When the (20-1) surface of RbZr5S8 in C2/m is calculated with r2SCAN, the r²SCAN adsorption energy of H is 0.14 eV, the *OH adsorption energy ΔE from r2SCAN is -1.503 eV and the r2SCAN adsorption energy of H relative to that of OH is 1.64 eV.